Calculations on a (001)-oriented slab of ordered Hf$_{0.5}$Zr$_{0.5}$O$_2$ (~8 Å slab cut parallel to {101} of the tetragonal parent structure, with S occupying the outermost O sites) with DFT-PBEsol yield an electron affinity χ of 4.9 eV.
With DFT-PBE, we obtain for a (10-10) slab of lutetium fluoride (LuF$_3$) [P-3m1] (6.7 Å thick) an electron affinity χ of 2.0 eV.
Calculations on a (11-20) slab of B$_2$NP [P3m1] (7.2 Å thick) with revPBE yield an electron affinity χ of 3.7 eV.
With DFT-PBE, we obtain for a (100) slab of CaHfO$_2$Te [I4mm] (3.8 Å thick) an electron affinity χ of 2.7 eV.
Calculations on a (110) slab of rutile SnO$_2$ (10.1 Å thick) with DFT-PBEsol yield an electron affinity χ of 6.5 eV. In experiments on SnO2 (P42/mnm), the electron affinity is 4.5 eV.
Calculations on a sheet of BO2N [Pmm2] (1 layer) with HSE06@PBE (remark: doubtful) yield an electron affinity χ of 6.2 eV.
Calculations on a sheet of WMoO6 [Pmn21] (1 layer) with DFT (LDA) (remark: doubtful) yield an electron affinity χ of 7.7 eV.
With DFT (r2SCAN), we obtain for an atomically thin sheet of ordered HfS$_{0.5}$Se$_{1.5}$ [C2/m] (2L) an electron affinity χ of 5.1 eV.